Computed values

rev-vdW-DF2 predicts that Ti overlayer of adatoms on Al-terminated Al$_3$Ti(110) (lateral cell area: 1.4 nm²) (remark: not checked against measurements; lies above a mixture of thinner and denser layers in rev-vdW-DF2) has an adlayer formation energy per adsorbate at 5.7/nm², with bulk Ti as the reference state of 0.50 eV and an adlayer formation energy per adsorbate at 8.6/nm², with bulk Ti as the reference state of 0.35 eV.
rev-vdW-DF2 predicts that CN-covered Ir(211) (lateral cell area: 1.09 nm²) (remark: the surface itself rearranges) has a coverage-dependent average formation energy per adsorbate, θ = 14.6 nm⁻², relative to CH$_4$, NH$_3$ and H$_2$ in the gas phase of 3.04 eV.
optB88-vdW//rev-vdW-DF2 gives Si adlayer on the Ru(10-15) surface (lateral cell area: 1.35 nm²) (remark: at best metastable in rev-vdW-DF2) a mean energy of formation per adsorbate from SiH$_4$(g) and H$_2$(g) at 23.6 per nm² of -0.40 eV.
r2SCAN+rVV10//rev-vdW-DF2 predicts that an adlayer of CH3O on Al-terminated γ-TiAl(110) (1.37 nm² cell) (remark: not checked against measurements; the surface itself rearranges; at best metastable in rev-vdW-DF2; may be far too high, as forms that rebuild the surface were set aside; the slab's lower magnetic state isn't used) has a coverage-dependent average formation energy per adsorbate, θ = 11.7 nm⁻², relative to CH$_4$, H$_2$O and H$_2$ in the gas phase of 0.13 eV and a coverage-dependent average formation energy per adsorbate, θ = 13.1 nm⁻², relative to CH$_4$, H$_2$O and H$_2$ in the gas phase of 0.35 eV.
rev-vdW-DF2 predicts that an adlayer of EtCp on Al/Ir-terminated IrAl(110) (1.02 nm² cell) (remark: not checked against measurements; a forced packing, past saturation) has a mean energy of formation per adsorbate from CH$_4$(g) and H$_2$(g) at 4.9 per nm² of 6.95 eV.
optB88-vdW//rev-vdW-DF2 gives (CH$_3$)$_3$CN-covered Si-terminated Mo$_3$Si(110) (lateral cell area: 2.03 nm²) (remark: not checked against measurements) a coverage-dependent average formation energy per adsorbate, θ = 0.5 nm⁻², relative to CH$_4$, NH$_3$ and H$_2$ in the gas phase of 1.70 eV, a coverage-dependent average formation energy per adsorbate, θ = 1.0 nm⁻², relative to CH$_4$, NH$_3$ and H$_2$ in the gas phase of 1.67 eV, a coverage-dependent average formation energy per adsorbate, θ = 1.5 nm⁻², relative to CH$_4$, NH$_3$ and H$_2$ in the gas phase of 1.66 eV, a coverage-dependent average formation energy per adsorbate, θ = 2.0 nm⁻², relative to CH$_4$, NH$_3$ and H$_2$ in the gas phase of 1.68 eV, a coverage-dependent average formation energy per adsorbate, θ = 2.5 nm⁻², relative to CH$_4$, NH$_3$ and H$_2$ in the gas phase of 1.78 eV and a coverage-dependent average formation energy per adsorbate, θ = 3.0 nm⁻², relative to CH$_4$, NH$_3$ and H$_2$ in the gas phase of 1.86 eV.
r2SCAN+rVV10//rev-vdW-DF2 predicts that an adlayer of MeCp on Si-terminated ZrSi2(021) (axes c < a < b) (lateral cell area: 0.92 nm²) (remark: not checked against measurements) has a mean energy of formation per adsorbate from CH$_4$(g) and H$_2$(g) at 1.1 per nm² of 6.14 eV, a mean energy of formation per adsorbate from CH$_4$(g) and H$_2$(g) at 2.2 per nm² of 6.34 eV, a mean energy of formation per adsorbate from CH$_4$(g) and H$_2$(g) at 3.3 per nm² of 6.64 eV, a mean energy of formation per adsorbate from CH$_4$(g) and H$_2$(g) at 4.4 per nm² of 6.89 eV and a mean energy of formation per adsorbate from CH$_4$(g) and H$_2$(g) at 5.5 per nm² of 7.31 eV.
r2SCAN+rVV10//rev-vdW-DF2 predicts that NH$_2$-covered Rh(111) (lateral cell area: 1.01 nm²) (remark: lies above a mixture of thinner and denser layers in rev-vdW-DF2; the slab's lower magnetic state isn't used) has a mean energy of formation per adsorbate from NH$_3$(g) and H$_2$(g) at 9.9 per nm² of -0.14 eV.
r2SCAN+rVV10//rev-vdW-DF2 predicts that an adsorbed CH$_3$C layer on Si-terminated h-MoSi$_2$(10-11) (lateral cell area: 1.07 nm²) (remark: not checked against measurements; the surface itself rearranges) has a mean energy of formation per adsorbate from CH$_4$(g) and H$_2$(g) at 7.5 per nm² of 2.02 eV, a mean energy of formation per adsorbate from CH$_4$(g) and H$_2$(g) at 8.4 per nm² of 2.08 eV, a mean energy of formation per adsorbate from CH$_4$(g) and H$_2$(g) at 9.4 per nm² of 2.30 eV and a mean energy of formation per adsorbate from CH$_4$(g) and H$_2$(g) at 10.3 per nm² of 2.49 eV.
optB88-vdW//rev-vdW-DF2 gives I adlayer on the Cu(111) surface (lateral cell area: 0.9 nm²) an average formation energy per adsorbate at a coverage of 7.8 nm⁻², relative to gas-phase I2 of -1.37 eV.
optB88-vdW//rev-vdW-DF2 predicts that atomic chlorine adsorbed as a layer on Co/Si-terminated CoSi$_2$(110) (lateral cell area: 1.21 nm²) (remark: not checked against measurements; lies above a mixture of thinner and denser layers in rev-vdW-DF2) has an average formation energy per adsorbate at a coverage of 12.4 nm⁻², relative to gas-phase Cl$_2$ of -1.34 eV.
r2SCAN+rVV10//rev-vdW-DF2 gives an adlayer of Cp on Si-terminated HfSi(210) (axes b < c < a) (lateral cell area: 2.14 nm²) (remark: not checked against measurements) a mean energy of formation per adsorbate from CH$_4$(g) and H$_2$(g) at 0.5 per nm² of 5.12 eV, a mean energy of formation per adsorbate from CH$_4$(g) and H$_2$(g) at 0.9 per nm² of 5.12 eV, a mean energy of formation per adsorbate from CH$_4$(g) and H$_2$(g) at 1.4 per nm² of 5.14 eV, a mean energy of formation per adsorbate from CH$_4$(g) and H$_2$(g) at 1.9 per nm² of 5.15 eV, a mean energy of formation per adsorbate from CH$_4$(g) and H$_2$(g) at 2.3 per nm² of 5.22 eV and a mean energy of formation per adsorbate from CH$_4$(g) and H$_2$(g) at 2.8 per nm² of 5.27 eV.
optB88-vdW//rev-vdW-DF2 gives CN-covered W(110) (lateral cell area: 1.14 nm²) (remark: a forced packing, past saturation) a coverage-dependent average formation energy per adsorbate, θ = 7.9 nm⁻², relative to CH$_4$, NH$_3$ and H$_2$ in the gas phase of 1.08 eV.
RPBE//rev-vdW-DF2 gives an adlayer of CH3CH(CH2)CH3 on Al/Co-terminated CoAl(110) (0.91 nm² cell) (remark: not checked against measurements; a forced packing, past saturation) a mean energy of formation per adsorbate from CH$_4$(g) and H$_2$(g) at 6.6 per nm² of 5.54 eV.
r2SCAN+rVV10//rev-vdW-DF2 predicts that the N adatom layer on the NiSi (010) facet with mixed nickel/silicon termination (axis convention b < a < c) (lateral cell area: 1.16 nm²) (remark: not checked against measurements; the surface itself rearranges; may be too high, as it was run without spin) has an average formation energy per adsorbate at a coverage of 8.7 nm⁻², relative to gas-phase N$_2$ of -0.97 eV, an average formation energy per adsorbate at a coverage of 10.4 nm⁻², relative to gas-phase N$_2$ of -0.82 eV, an average formation energy per adsorbate at a coverage of 12.1 nm⁻², relative to gas-phase N$_2$ of -0.72 eV and an average formation energy per adsorbate at a coverage of 13.9 nm⁻², relative to gas-phase N$_2$ of -0.60 eV.
rev-vdW-DF2 gives OH-covered Ni(111) (lateral cell area: 0.85 nm²) (remark: not checked against measurements; the surface itself rearranges) a mean energy of formation per adsorbate from H$_2$O(g) and H$_2$(g) at 11.8 per nm² of -0.06 eV.
RPBE//rev-vdW-DF2 gives NH$_2$-covered Si-terminated Mo$_5$Si$_3$(110) (lateral cell area: 1.01 nm²) (remark: not checked against measurements) a mean energy of formation per adsorbate from NH$_3$(g) and H$_2$(g) at 1.0 per nm² of -0.76 eV, a mean energy of formation per adsorbate from NH$_3$(g) and H$_2$(g) at 4.0 per nm² of -0.54 eV, a mean energy of formation per adsorbate from NH$_3$(g) and H$_2$(g) at 6.0 per nm² of -0.40 eV, a mean energy of formation per adsorbate from NH$_3$(g) and H$_2$(g) at 8.0 per nm² of -0.17 eV and a mean energy of formation per adsorbate from NH$_3$(g) and H$_2$(g) at 14.9 per nm² of 0.57 eV.
optB88-vdW//rev-vdW-DF2 predicts that an adlayer of CH3C on Mo/N-terminated β-Mo2N(001) (1.08 nm² cell) (remark: not checked against measurements) has a mean energy of formation per adsorbate from CH$_4$(g) and H$_2$(g) at 7.4 per nm² of 1.75 eV, a mean energy of formation per adsorbate from CH$_4$(g) and H$_2$(g) at 8.3 per nm² of 1.92 eV and a mean energy of formation per adsorbate from CH$_4$(g) and H$_2$(g) at 9.3 per nm² of 2.03 eV.
rev-vdW-DF2 gives an adlayer of acac on the Al/Ni-terminated NiAl(110) surface (0.94 nm² cell, acac: acetylacetonate) (remark: not checked against measurements) a coverage-dependent average formation energy per adsorbate, θ = 1.1 nm⁻², relative to CH$_4$, H$_2$O and H$_2$ in the gas phase of 4.01 eV, a coverage-dependent average formation energy per adsorbate, θ = 2.1 nm⁻², relative to CH$_4$, H$_2$O and H$_2$ in the gas phase of 3.96 eV, a coverage-dependent average formation energy per adsorbate, θ = 3.2 nm⁻², relative to CH$_4$, H$_2$O and H$_2$ in the gas phase of 4.15 eV and a coverage-dependent average formation energy per adsorbate, θ = 4.3 nm⁻², relative to CH$_4$, H$_2$O and H$_2$ in the gas phase of 4.53 eV.
r2SCAN+rVV10//rev-vdW-DF2 gives a NH$_2$ adlayer on the Si-terminated IrSi(011) surface (axes b < a < c) (lateral cell area: 1.57 nm²) (remark: not checked against measurements; the surface itself rearranges; may be far too high, as forms that rebuild the surface were set aside) a mean energy of formation per adsorbate from NH$_3$(g) and H$_2$(g) at 14.6 per nm² of -0.09 eV.
RPBE//rev-vdW-DF2 gives SiH-covered Mo(321) (lateral cell area: 1.11 nm²) (remark: at best metastable in rev-vdW-DF2) a mean energy of formation per adsorbate from SiH$_4$(g) and H$_2$(g) at 16.2 per nm² of -0.51 eV.
rev-vdW-DF2 gives an adlayer of CH on N-terminated ε-TaN(10-11) (1.12 nm² cell) (remark: not checked against measurements) a mean energy of formation per adsorbate from CH$_4$(g) and H$_2$(g) at 0.9 per nm² of 0.24 eV, a mean energy of formation per adsorbate from CH$_4$(g) and H$_2$(g) at 3.6 per nm² of 0.26 eV, a mean energy of formation per adsorbate from CH$_4$(g) and H$_2$(g) at 4.5 per nm² of 0.66 eV, a mean energy of formation per adsorbate from CH$_4$(g) and H$_2$(g) at 5.4 per nm² of 0.97 eV, a mean energy of formation per adsorbate from CH$_4$(g) and H$_2$(g) at 7.1 per nm² of 1.34 eV and a mean energy of formation per adsorbate from CH$_4$(g) and H$_2$(g) at 8.9 per nm² of 1.58 eV.
rev-vdW-DF2 predicts that an adlayer of CN on Al-terminated RuAl(100) (1.07 nm² cell) (remark: not checked against measurements; the surface itself rearranges; may be far too high, as forms that rebuild the surface were set aside) has a coverage-dependent average formation energy per adsorbate, θ = 10.2 nm⁻², relative to CH$_4$, NH$_3$ and H$_2$ in the gas phase of 2.47 eV.
rev-vdW-DF2 predicts that an atomic I overlayer on CsCl-type RuSi(110) terminated by both Ru and Si (lateral cell area: 0.97 nm²) (remark: not checked against measurements) has an average formation energy per adsorbate at a coverage of 1.0 nm⁻², relative to gas-phase I2 of -1.61 eV, an average formation energy per adsorbate at a coverage of 2.1 nm⁻², relative to gas-phase I2 of -1.65 eV, an average formation energy per adsorbate at a coverage of 3.1 nm⁻², relative to gas-phase I2 of -1.64 eV, an average formation energy per adsorbate at a coverage of 4.1 nm⁻², relative to gas-phase I2 of -1.66 eV, an average formation energy per adsorbate at a coverage of 5.1 nm⁻², relative to gas-phase I2 of -1.48 eV and an average formation energy per adsorbate at a coverage of 6.2 nm⁻², relative to gas-phase I2 of -1.38 eV.
rev-vdW-DF2 predicts that CN(ads) on tetragonal WSi$_2$(112), Si termination (lateral cell area: 1.24 nm²) (remark: not checked against measurements; the surface itself rearranges) has a coverage-dependent average formation energy per adsorbate, θ = 4.8 nm⁻², relative to CH$_4$, NH$_3$ and H$_2$ in the gas phase of 2.45 eV and a coverage-dependent average formation energy per adsorbate, θ = 9.6 nm⁻², relative to CH$_4$, NH$_3$ and H$_2$ in the gas phase of 2.69 eV.
RPBE//rev-vdW-DF2 predicts that an adsorbed layer of oxygen atoms on the Si termination of C49-TiSi$_2$(021) (lattice constants a < c < b) (lateral cell area: 1.36 nm²) (remark: not checked against measurements; the surface itself rearranges; lies above a mixture of thinner and denser layers in rev-vdW-DF2) has an average formation energy per adsorbate at a coverage of 9.6 nm⁻², relative to gas-phase O$_2$ of -3.13 eV and an average formation energy per adsorbate at a coverage of 11.1 nm⁻², relative to gas-phase O$_2$ of -3.16 eV.
optB88-vdW//rev-vdW-DF2 gives an adlayer of iPr-amd on Ni-terminated δ-Ni2Si(100) (axes b < a < c) (1.57 nm² cell, iPr-amd: N,N'-diisopropylacetamidinate) (remark: not checked against measurements; a forced packing, past saturation) a coverage-dependent average formation energy per adsorbate, θ = 2.5 nm⁻², relative to CH$_4$, NH$_3$ and H$_2$ in the gas phase of 6.10 eV.
RPBE//rev-vdW-DF2 predicts that an adlayer of (CH3)3CN on Si-terminated TaSi2(10-12) (2.04 nm² cell) (remark: not checked against measurements) has a coverage-dependent average formation energy per adsorbate, θ = 0.5 nm⁻², relative to CH$_4$, NH$_3$ and H$_2$ in the gas phase of 3.49 eV, a coverage-dependent average formation energy per adsorbate, θ = 1.0 nm⁻², relative to CH$_4$, NH$_3$ and H$_2$ in the gas phase of 3.51 eV, a coverage-dependent average formation energy per adsorbate, θ = 1.5 nm⁻², relative to CH$_4$, NH$_3$ and H$_2$ in the gas phase of 3.52 eV, a coverage-dependent average formation energy per adsorbate, θ = 2.0 nm⁻², relative to CH$_4$, NH$_3$ and H$_2$ in the gas phase of 3.50 eV, a coverage-dependent average formation energy per adsorbate, θ = 2.5 nm⁻², relative to CH$_4$, NH$_3$ and H$_2$ in the gas phase of 3.65 eV and a coverage-dependent average formation energy per adsorbate, θ = 2.9 nm⁻², relative to CH$_4$, NH$_3$ and H$_2$ in the gas phase of 3.84 eV.
RPBE//rev-vdW-DF2 gives CHC-covered Al-terminated Al$_3$Ta(110) (lateral cell area: 1.4 nm²) (remark: not checked against measurements; the surface itself rearranges; lies above a mixture of thinner and denser layers in rev-vdW-DF2) a mean energy of formation per adsorbate from CH$_4$(g) and H$_2$(g) at 5.7 per nm² of 3.82 eV.
rev-vdW-DF2 predicts that NH/TiN(100), N/Ti-terminated surface (lateral cell area: 1.07 nm²) (remark: not checked against measurements; lies above a mixture of thinner and denser layers in rev-vdW-DF2) has a mean energy of formation per adsorbate from NH$_3$(g) and H$_2$(g) at 5.6 per nm² of 0.86 eV.
optB88-vdW//rev-vdW-DF2 predicts that an adlayer of acac on Sc/Si-terminated ScSi(010) (axes c < a < b) (1.16 nm² cell, acac: acetylacetonate) (remark: not checked against measurements; the program warned about an electronic state; may be far too high, as forms that rebuild the surface were set aside) has a coverage-dependent average formation energy per adsorbate, θ = 4.3 nm⁻², relative to CH$_4$, H$_2$O and H$_2$ in the gas phase of 2.55 eV.
r2SCAN+rVV10//rev-vdW-DF2 predicts that an adlayer of Me-amd on Si-terminated NiSi2(111) (1.15 nm² cell, Me-amd: N,N'-dimethylacetamidinate) (remark: not checked against measurements) has a coverage-dependent average formation energy per adsorbate, θ = 0.9 nm⁻², relative to CH$_4$, NH$_3$ and H$_2$ in the gas phase of 3.48 eV, a coverage-dependent average formation energy per adsorbate, θ = 1.7 nm⁻², relative to CH$_4$, NH$_3$ and H$_2$ in the gas phase of 3.63 eV, a coverage-dependent average formation energy per adsorbate, θ = 2.6 nm⁻², relative to CH$_4$, NH$_3$ and H$_2$ in the gas phase of 3.79 eV, a coverage-dependent average formation energy per adsorbate, θ = 3.5 nm⁻², relative to CH$_4$, NH$_3$ and H$_2$ in the gas phase of 4.06 eV and a coverage-dependent average formation energy per adsorbate, θ = 4.3 nm⁻², relative to CH$_4$, NH$_3$ and H$_2$ in the gas phase of 4.56 eV.